Computed values

Formula	Case	Theory	Remark	Binding energy Eb of the silicon 2p3/2 level with respect to the vacuum level of the surface without adsorbates (calibrated to one measured line) [eV]	Binding energy offset of the silicon 2p3/2 photoemission peak from the substrate's own peak [eV]
Cl-capped Si(111) with Cl bonded 1:1 to the top-layer Si atoms	Si atom (in SiH3; bonded to 3 H, and to Cl of the surface) of reacted Si2H6 (split into SiH3 (on Si) and ClH3Si (with Cl from the slab, with no bond to the surface)), adsorbed at a surface density of 0.87 × 10¹⁴ per cm²	PBEsol ΔSCF on r²SCAN+rVV10 geometries	its lab check passed, but had no case like this; other products may be lower	106.92	1.78